Computed values

MgZnSe2 [P-4m2, no. 115], Zn-site Pt, an ordered alloy by r2SCAN+rVV10 with HSE06 band edges (remark: a charge may not be stable) → most positive stable charge 2 e
B4C (tetraboron carbide) [Cm, no. 8], interstitial Ar atom by DD-RSH-CAM (remark: the carriers may be the host's own; a lower state may be missing; the guest may have taken a host atom's site; this method missed its lab check) → most positive stable charge 2 e, lowest charge state that is stable -2 e